* LiY2Os [Fm-3m]: r2SCAN meta-GGA absorptive part of the interband relative permittivity at 0.5 eV 14, absorptive part of the interband relative permittivity at 0.75 eV 23, absorptive part of the interband relative permittivity at 1 eV 35, absorptive part of the interband relative permittivity at 1.25 eV 21, absorptive part of the interband relative permittivity at 1.5 eV 12, absorptive part of the interband relative permittivity at 2 eV 17
* intermetallic Ti8FeRh3 [No. 123]: r2SCAN meta-GGA reflectivity (450 nm) 55 %, reflectivity (550 nm) 62 %, reflectivity (633 nm) 60 %, reflectivity (650 nm) 60 %
* Pr2O2S [No. 164]: r2SCAN meta-GGA size of the S NMR quadrupolar coupling C_Q 1.68 MHz, highest zero-field quadrupole resonance frequency of the S nuclei 0.840 MHz
* BaTiTeO6 [No. 163]: r2SCAN with spin–orbit coupling valence-band spin-splitting energy 0.00 meV, α (VB spin splitting) 0.00 eV Å, conduction-band spin splitting Δ_c 0.00 meV, conduction-band spin-splitting coefficient α 0.00 eV Å